[r2SCAN (VASP, four layers)] oxygen adlayer on a Pt(111) slab strained by -2%: adsorption energy of oxygen at a coverage of 1/4 ML = -0.961 eV, incremental adsorption energy of O from 1/4 to 1/2 ML coverage = -0.495 eV, work function change at 1/4 ML = 0.06 eV, ω_⊥ of adsorbed O at θ = 1/4 ML = 504 cm-1
[BEEF-vdW (Quantum ESPRESSO, free layers: 2, k points: 12, layers: 4)] oxygen adlayer on an Ir(111) slab strained by +3%: adsorption energy of oxygen at a coverage of 1/4 ML = -1.78 eV, incremental adsorption energy of O from 1/4 to 1/2 ML coverage = -1.37 eV, adsorption energy of oxygen on increasing the coverage from 1/2 to 1 ML = -0.753 eV, work function change at 1/4 ML = 0.10 eV, ω_⊥ of adsorbed O at θ = 1/4 ML = 412 cm-1
[PET-MAD (a learned potential)] oxygen on a monolayer of Al on Ta(110): adsorption energy of oxygen at a coverage of 1/4 ML = -5.54 eV, incremental adsorption energy of O from 1/4 to 1/2 ML coverage = -5.49 eV, adsorption energy of oxygen on increasing the coverage from 1/2 to 1 ML = -6.00 eV, ω_⊥ of adsorbed O at θ = 1/4 ML = 320 cm-1
[r2SCAN (our DFT code, four layers)] oxygen adlayer on a Rh(111) slab strained by +3%: adsorption energy of oxygen at a coverage of 1/4 ML = -2.25 eV, incremental adsorption energy of O from 1/4 to 1/2 ML coverage = -1.83 eV, adsorption energy of oxygen on increasing the coverage from 1/2 to 1 ML = -1.34 eV, work function change at 1/4 ML = 0.37 eV, ω_⊥ of adsorbed O at θ = 1/4 ML = 417 cm-1